a-In–Ga–Zn–O with cation ratio In:Ga:Zn = 1:4:1, O atom (bonded to 2 Ga and 1 Zn; 2.89 Å from the defect) at an O vacancy holding one H (charge -1; as H on metal; the missing O was bonded to 1 In, 1 Ga and 2 Zn; nearest metals Zn at 1.9 Å, Zn at 2.0 Å, Ga at 2.2 Å, In at 2.2 Å and Ga at 3.4 Å) by HSE06 on r2SCAN geometries (remark: such values missed their lab check; a learned potential made the glass; metals trap two of the electrons, and in HSE06 such forms are almost never as stable as charge +1; includes a lasting rearrangement of the glass) -> C_Q(¹⁷O) 4.07 MHz
amorphous In-Ga oxide (In:Ga = 1:5), O atom (bonded to 1 In and 2 Ga; 3.09 Å from the defect) at an O vacancy (charge +2; the missing O was bonded to 1 In and 2 Ga; nearest metals Ga at 1.7 Å, Ga at 2.3 Å, In at 2.5 Å, Ga at 3.0 Å and Ga at 3.2 Å) by LAK on r2SCAN geometries (remark: such values missed their lab check; a learned potential made the glass) -> C_Q(¹⁷O) 4.59 MHz
a-In–Ga–Zn–O with cation ratio In:Ga:Zn = 2:3:1, O atom (of a hydroxyl; neighbours In at 2.22 Å (which has 6 O), In at 2.23 Å (6 O), In at 2.27 Å (6 O); H at 0.989 Å; 0.99 Å from the defect) at interstitial H (charge -1; as a hydroxyl; nearest metals In at 2.6 Å, In at 2.7 Å, In at 2.7 Å, In at 2.8 Å and In at 2.9 Å) by HSE06 on r2SCAN geometries (remark: such values missed their lab check; a learned potential made the glass; it may ionize in a larger cell; metals trap two of the electrons, and in HSE06 such forms are almost never as stable as charge +1; includes a lasting rearrangement of the glass) -> C_Q(¹⁷O) -5.00 MHz, quadrupolar asymmetry 0.45
amorphous Ga-Zn-O with Ga:Zn = 5:1, O atom (bonded to 2 Ga and 1 Zn; 3.76 Å from the defect) at interstitial H (charge +1; as a hydroxyl; nearest metals Ga at 2.5 Å, Ga at 2.5 Å, Ga at 2.8 Å, Zn at 3.1 Å and Zn at 3.3 Å) by HSE06 on r2SCAN geometries (remark: such values missed their lab check; a learned potential made the glass) -> C_Q(¹⁷O) 7.12 MHz
amorphous Ga-Zn-O with Ga:Zn = 2:1, O atom (neighbours Ga at 1.81 Å (which has 4 O), Ga at 1.87 Å (4 O), Ga at 1.95 Å (5 O); 3.78 Å from the defect) at an O vacancy holding one H (charge -1; as H on metal; the missing O was bonded to 2 Ga and 1 Zn; nearest metals Zn at 1.8 Å, Ga at 1.8 Å, Ga at 2.4 Å, Ga at 3.0 Å and Ga at 3.2 Å) by HSE06 on r2SCAN geometries (remark: such values missed their lab check; a learned potential made the glass; it may ionize in a larger cell; metals trap two of the electrons) -> C_Q(¹⁷O) 4.75 MHz, quadrupolar asymmetry 0.69
a-In–Ga–Zn–O with cation ratio In:Ga:Zn = 3:2:1, O atom (bonded to 2 In and 1 Ga at 1.82 to 2.14 Å), no defects, quench #3 by r2SCAN with semicore states (remark: such values missed their lab check; a learned potential made the glass) -> C_Q(¹⁷O) -4.15 MHz
amorphous Ga-Zn-O with Ga:Zn = 1:1, O atom (bonded to 2 Ga and 1 Zn; 3.69 Å from the defect) at an O vacancy (charge +2; the missing O was bonded to 2 Ga and 1 Zn; nearest metals Ga at 2.0 Å, Ga at 2.1 Å, Zn at 2.5 Å, Ga at 3.3 Å and Ga at 3.4 Å) by HSE06 on r2SCAN geometries (remark: such values missed their lab check; a learned potential made the glass) -> C_Q(¹⁷O) 5.08 MHz
amorphous In-Zn oxide (In:Zn = 2:1), O atom (bonded to 3 In; 3.44 Å from the defect) at an O vacancy (charge 0; the missing O was bonded to 3 In and 1 Zn; nearest metals In at 1.7 Å, In at 2.2 Å, Zn at 2.3 Å, In at 2.7 Å and Zn at 3.4 Å) by r2SCAN meta-GGA (remark: such values missed their lab check; a learned potential made the glass; it may ionize in a larger cell) -> C_Q(¹⁷O) 1.97 MHz, quadrupolar asymmetry 0.35